gas-phase reaction SnH3(NMe2) → SnH4 + MeN=CH2 by CCSD(T)//PBE0-D3(BJ) (remark: not checked against measurements) -> reaction enthalpy at 298 K 76.9 kJ/mol
Y-doped wurtzite Al$_{0.75}$Sc$_{0.25}$N with Y on 16.7% of cation sites, (0001) film at +1% biaxial strain, one quasi-random Al28Sc12Y8N48 cell, uniform polarization reversal through the layered hexagonal structure by r2SCAN (remark: the same calculation in r2SCAN+rVV10 missed its lab check; real films switch at far lower fields) -> intrinsic coercive field from the path's steepest slope (forward) 19.3 MV/cm, intrinsic coercive field from the path's steepest slope (backward) 20.0 MV/cm
monoclinic HfO2 (P21/c), interstitial C, in its lowest form at each charge by r2SCAN (remark: the supercell may bias an open shell's anisotropy; not checked against measurements) -> slope of the formation energy with tensile biaxial strain in the (001) plane (charge +1, Fermi level at the valence band top) -115 meV/%, slope of the formation energy with tensile strain under uniaxial stress along [100] (charge +1, Fermi level at the valence band top) -11 meV/%
ZnF$_{2}$(110) surface, reaction Zn* + F* + SiCl4(g) → ZnCl* + SiFCl3(g) at a top Zn atom (originally bonded to 5 F), 1.65 nm² cell by r2SCAN+rVV10 (remark: not checked against measurements) -> reaction energy of the ligand's uptake -0.80 eV
YAl3N4 (Cm), Ru on Al's site, an ordered alloy, on the 2a site with 4 N neighbours at a mean 1.95 Å, in the growth that favours it most, with chemical potentials relative to the elements of 0 eV for Ru and -2.23 eV for Al by r2SCAN with HSE06 band edges (remark: the host itself is unstable; the chemical potentials are unsure; an unsure finite-size correction; not checked against measurements) -> formation energy with Fermi level at valence band top (charge +3) -0.47 eV
regular network O atom close to the interface of amorphous Al$_{2}$O$_{3}$ on amorphous InGa$_{3}$Zn$_{2}$O$_{8}$, 1.2 Å into the amorphous Al2O3 from interface 2, total charge +1, reaction: O-H → H on another O, sought towards the channel's middle by HISS (remark: one path at one site in one model; not checked against measurements) -> forward barrier 0.93 eV
single ruthenium adatom on Mo(110) whose surface layer is a quarter W by r2SCAN+rVV10 (remark: not checked against measurements; the added element's arrangement is assumed) -> hopping diffusion barrier in the easiest direction 0.895 eV
3C-SiC (F-43m) with In on 3.12% of the C sites (1.5×10²¹ cm⁻³), periodic array of neutral dopants, at the undoped r2SCAN lattice, no spin-orbit coupling by LAK on r2SCAN geometries (remark: not checked against measurements; the conduction band edge is ill-defined) -> shift on doping of the lowest level into which the conduction band edge splits (minority spin) -0.362 eV, spectral weight of the lowest level into which the conduction band edge splits (minority spin) 29 %, shift on doping of the second-lowest level into which the conduction band edge splits (minority spin) 0.172 eV, spectral weight of the second-lowest level into which the conduction band edge splits (minority spin) 64 %
the gas-phase dissociative electron attachment e⁻ + SnEtCl2 → SnCl2⁻ + C2H5 by r2SCAN-D4//ωB97X-D3(BJ) (remark: not checked against measurements) -> thermochemical threshold energy at 0 K -0.84 eV
unsupported 6-cation-layer Hf$_{0.5}$Zr$_{0.5}$O$_{2}$ (010) slab cleaved from the monoclinic P21/c phase, Hf and Zr in alternate planes, with 2 NH3 taken up on each face per 27 Å² cell by PBEsol on r2SCAN+rVV10 geometries (remark: not checked against measurements) -> surface energy (mean of both faces, relative to the crystal and free NH3 at 0 K) 0.59 J/m², energy relative to the bulk monoclinic (P21/c) phase and free NH3 at 0 K 162.9 meV per cation, energy change from the bare film (per NH3 taken up, negative if favorable) -0.668 eV
aqueous equilibrium [Ti(H2O)7]⁴⁺ ⇌ [Ti(OH)(H2O)5]³⁺ + H2O + H⁺ by r2SCAN-D4/SMD//B3LYP-D4 with 12 explicit outer waters (remark: the same calculation in ωB97M-V/SMD missed its lab check; the method's mean absolute error on like measurements is 2.6 log units) -> pKa at 25 °C -14.1
Au-In-Ga compound Au$_{2}$InGa$_{2}$ (P6$_{3}$/mmc, hexagonal), r2SCAN structure by HSE06 -> product ρλ of resistivity and mean free path (constant mean free path, along a) 10.2 ×10⁻¹⁶ Ω m², product ρλ of resistivity and mean free path (constant mean free path, along c) 19.9 ×10⁻¹⁶ Ω m², product ρλ of resistivity and mean free path (constant mean free path, from the conductivity's mean over directions) 12.2 ×10⁻¹⁶ Ω m²
Ru in place of one Si atom in the top plane of the Si-terminated IrSi(011) surface, axes b < a < c by BEEF-vdW on rescaled rev-vdW-DF2 geometries (remark: the same calculation in rev-vdW-DF2 missed its lab check on pure metals; reference state: a whole plane shifted sideways, so it may depend on the slab's size) -> segregation energy (from the like site 4.5 Å deep, negative if this site is favored) -0.49 eV
Zn + Ba system (two neutral atoms in free space), lowest electronic state found by scalar-relativistic r2SCAN -> energy of the next electron configuration found above the lowest (0.3 Å apart) 0.69 eV, energy of the next electron configuration found above the lowest (0.35 Å apart) 0.75 eV, energy of the next electron configuration found above the lowest (0.4 Å apart) 0.69 eV, energy of the next electron configuration found above the lowest (0.6 Å apart) 0.07 eV, energy of the next electron configuration found above the lowest (0.7 Å apart) 0.08 eV, energy of the next electron configuration found above the lowest (0.8 Å apart) 0.48 eV
Al (Fm$\bar{3}$m, cubic), shear displacement of 1/2[1$\bar{1}$0] across the (110) slip plane by PBEsol on r2SCAN geometries (remark: not checked against measurements) -> unstable stacking fault energy (relaxed only along the normal) 499 mJ/m²
F-terminated Si(100)-(2×1) (one F per dimer atom), etch step (*Ge)(*Si)(*SiF)SiF + HF(g) → (*Si)(*SiF)SiF2 + *GeH (HF breaking the Si-Ge back bond; Ge in place of one of the site's Si neighbours), 1.18 nm² cell by transition-state theory on HSE06-D3(BJ)//r2SCAN+rVV10 (remark: r2SCAN+rVV10 missed its lab check on barriers) -> log10 of the rate of crossing the barrier in s⁻¹ (from the gas at 1 Torr, per free site, 25 °C) -17.7, log10 of the rate of crossing the barrier in s⁻¹ (from the gas at 1 Torr, per free site, 250 °C) -8.9, log10 of the rate of crossing the barrier in s⁻¹ (from the gas at 1 Torr, per free site, 600 °C) -4.0, log10 of the rate constant of crossing the barrier in s⁻¹ (from the adsorbed state, 25 °C) -12.9, log10 of the rate constant of crossing the barrier in s⁻¹ (from the adsorbed state, 250 °C) -2.2, log10 of the rate constant of crossing the barrier in s⁻¹ (from the adsorbed state, 600 °C) 3.5